First-principles data

At the r2SCAN+SOC level, tin substituting for titanium (SnTi) (14-fold site) in Ti6In2N (space group P4/mmm, no. 123) (dopant: Sn, 8.33%) shows a mean density of states in a window of roughly ±0.4 eV centred on E_F of 1.081 states/eV per atom.
According to GGA-PBEsol, FeCoPdNi (space group P4mm, no. 99) has a mean density of states in a window of roughly ±0.4 eV centred on E_F of 1.058 states/eV per atom, a spin polarization P close to the Fermi level of -67.44 % and a largest atomic spin magnetic moment of 2.780 μB.
According to SOGGA, Rh2Ge (space group Pnma, no. 62) has a mean density of states in a window of roughly ±0.4 eV centred on E_F of 0.723 states/eV per atom.
According to GGA-PBEsol, ZrNbCo4 (space group F-43m, no. 216) has a mean density of states in a window of roughly ±0.4 eV centred on E_F of 1.370 states/eV per atom, a spin polarization P close to the Fermi level of -7.57 % and a largest atomic spin magnetic moment of 0.267 μB.
At the GGA-PBEsol level, Ta2Nb3Ni (space group R-3m) shows a mean density of states in a window of roughly ±0.4 eV centred on E_F of 1.026 states/eV per atom.
According to DFT-LDA, Pt2Cu4Al (space group Cm, no. 8) has a mean density of states in a window of roughly ±0.4 eV centred on E_F of 0.391 states/eV per atom.
At the GGA-PBEsol level, Ta2Pd9Zn (space group P4/mmm, no. 123) (remark: doubtful) shows a mean density of states in a window of roughly ±0.4 eV centred on E_F of 0.443 states/eV per atom.
According to MS-B86bl, a neutral Zr vacancy in Hf3ZrP4 (space group P3m1) (32-atom cell) has a mean density of states in a window of roughly ±0.4 eV centred on E_F of 0.328 states/eV per atom.
According to HSE03, ZnInGa3 (space group P1) has a mean density of states in a window of roughly ±0.4 eV centred on E_F of 0.323 states/eV per atom.
According to optB88-vdW, aluminum substituting for silicon (AlSi) (site 3 of 4) in Pt3Ni3Ge2Si4 (space group Pmm2, no. 25) (1/16 substitution) has a mean density of states in a window of roughly ±0.4 eV centred on E_F of 0.266 states/eV per atom.
At the GGA-PBEsol level, nickel substituting for cobalt (NiCo) in Co8PdS8 (space group I4/mmm, no. 139) (1/16 substitution) shows a mean density of states in a window of roughly ±0.4 eV centred on E_F of 0.491 states/eV per atom.
At the rVV10 level, bismuth substituting for platinum (Bi_Pt) (site 2 of 2) in VPt3Te8 (space group P-3m1, no. 164) (1/9 substitution) shows a mean density of states in a window of roughly ±0.4 eV centred on E_F of 0.546 states/eV per atom, a spin polarization P close to the Fermi level of 38.45 %, a net spin magnetic moment per cell of 4.904 μB and a largest atomic spin magnetic moment of 1.882 μB.
According to r²SCAN, phosphorus substituting for arsenic (PAs) (3-fold site) in Ba2PtAs2 (space group C2/m, no. 12) (1/12 substitution) has a mean density of states in a window of roughly ±0.4 eV centred on E_F of 0.404 states/eV per atom.
At the GGA-PBEsol level, iron substituting for manganese (FeMn) in CrMnAs (space group P4/nmm, no. 129) (1/8 substitution) shows a mean density of states in a window of roughly ±0.4 eV centred on E_F of 0.942 states/eV per atom, a spin polarization P close to the Fermi level of -2.54 %, a net spin magnetic moment per cell of 0.120 μB and a largest atomic spin magnetic moment of 2.685 μB.
According to HSE, TaCoNiSi3 (space group R3m, no. 160) has a mean density of states in a window of roughly ±0.4 eV centred on E_F of 0.144 states/eV per atom.
According to HSE, a neutral Ta vacancy (site 1 of 2) in Ta3Sn (space group P4/mmm) (32-atom cell) has a mean density of states in a window of roughly ±0.4 eV centred on E_F of 0.566 states/eV per atom.
According to HSE, cadmium substituting for tantalum (CdTa) in TaMoN (space group P4/nmm, no. 129) (1/8 substitution) has a mean density of states in a window of roughly ±0.4 eV centred on E_F of 0.190 states/eV per atom.
According to HSEsol, a neutral germanium vacancy (VGe) (site 2 of 5) in Ge5Si2C (space group Cm, no. 8) (cell size N_atoms = 32) has a mean density of states in a window of roughly ±0.4 eV centred on E_F of 0.128 states/eV per atom.
According to r²SCAN, Cd substituting for In (11-fold site) in Cu2In3 (space group P-3m1) (1 in 18) has a mean density of states in a window of roughly ±0.4 eV centred on E_F of 0.328 states/eV per atom.
According to WC, zirconium substituting for hafnium (ZrHf) (3-fold site) in Hf4Bi2SbP (space group P-3m1, no. 164) (dopant: Zr, 25%) has a mean density of states in a window of roughly ±0.4 eV centred on E_F of 0.332 states/eV per atom.
According to GGA-PBEsol, a neutral magnesium-on-cobalt antisite defect (MgCo) (next to 6 Co, 3 Mg and 5 Ti) in MgTi3Co4 (space group R-3m, no. 166) (cell size N_atoms = 32) has a mean density of states in a window of roughly ±0.4 eV centred on E_F of 0.789 states/eV per atom, a spin polarization P close to the Fermi level of 14.86 %, a net spin magnetic moment per cell of 6.146 μB and a largest atomic spin magnetic moment of 0.625 μB.
At the r2SCAN+SOC level, a neutral Au-on-Cu antisite (site 2 of 7) in AuCu14Al (space group Amm2) (48-atom cell) shows a mean density of states in a window of roughly ±0.4 eV centred on E_F of 0.296 states/eV per atom.
At the HSE level, sulfur substituting for carbon (SC) (next to 6 W) in NbW2C3 (space group P-6m2, no. 187) (1/12 substitution) shows a mean density of states in a window of roughly ±0.4 eV centred on E_F of 0.246 states/eV per atom.
At the r2SCAN+SOC level, ZrCuSi (space group Pnma, no. 62) shows a mean density of states in a window of roughly ±0.4 eV centred on E_F of 0.413 states/eV per atom.